Calculated properties

Task: estimate the r2SCAN with HSE06 band edges result for P on Si's site in 15R-SiC (R3m) (site 3a at 0 0 0.27, in the growth that favours it most).
Answer: E_form (E_F at midgap) 0.01 eV

Task: estimate the r2SCAN+rVV10 with HSE06 band edges result for Ge on As's site in In3AsSe6 (P-1) (in the growth that favours it most) (remark: further charges may be stable).
Answer: E_form (E_F at midgap) 0.66 eV

Q: What does r2SCAN with HSE06 band edges give for interstitial H in Au2O3 (Fdd2) (in equilibrium with the phases into which the crystal would decompose) (remark: further charges may be stable)?
A: The E_form (E_F at midgap) is 0.46 eV.

Task: estimate the r2SCAN with HSE06 band edges result for N substituting for O (N_{O}) in Ca2ClO4V (Pbcm) (8e site, x = 0.46, y = 0.23, z = 0.62, in the growth limit that most favours the defect).
Answer: E_form (E_F at midgap) 2.14 eV

Q: What does r2SCAN+rVV10 with HSE06 band edges give for a Sb vacancy (V_{Sb}) in SbScTe3 (Pnma) (at the allowed chemical potentials that minimize its formation energy)?
A: The E_form (E_F at midgap) is 0.76 eV.

Q: What does r2SCAN with HSE06 band edges give for F substituting for O (F_{O}) in silver orthosilicate (P4_2/n) (at the chemical potentials of the host's decomposition phases)?
A: The E_form (E_F at midgap) is 1.22 eV.

Q: What does r2SCAN with HSE06 band edges give for La on Ca's site in SrCa3Ge2 (Pmc21) (site 2b at 0.5 0.43 0.04, in the growth that favours it most)?
A: The E_form (E_F at midgap) is -0.02 eV.

Task: estimate the r2SCAN with HSE06 band edges result for Li substituting for Mg (Li_{Mg}) in MgO5Sn2 (Cmcm) (at the allowed chemical potentials that minimize its formation energy) (remark: further charges may be stable).
Answer: E_form (E_F at midgap) 1.45 eV

Q: What does r2SCAN+rVV10 with HSE06 band edges give for Pb substituting for Bi (Pb_{Bi}) in Bi2OS2 (P4/nmm) (2c position, (x, y, z) = (0.25, 0.25, 0.63), growth chemical potentials minimizing the defect's E_form) (remark: further charges may be stable)?
A: The E_form (E_F at midgap) is 0.44 eV.

Task: estimate the r2SCAN+rVV10 with HSE06 band edges result for Li substituting for Mg (Li_{Mg}) in magnesium tellurite molybdate (P2_12_12) (at the allowed chemical potentials that minimize its formation energy) (remark: further charges may be stable).
Answer: E_form (E_F at midgap) 0.46 eV

Task: estimate the r2SCAN+rVV10 with HSE06 band edges result for a Sr vacancy (V_{Sr}) in strontium selenite (P2_1/c) (at the allowed chemical potentials that minimize its formation energy).
Answer: E_form (E_F at midgap) 0.12 eV

Q: What does r2SCAN with HSE06 band edges give for Li substituting for Zn (Li_{Zn}) in zinc carbodiimide (I-42d) (at the chemical potentials of the host's decomposition phases) (remark: further charges may be stable)?
A: The E_form (E_F at midgap) is 0.72 eV.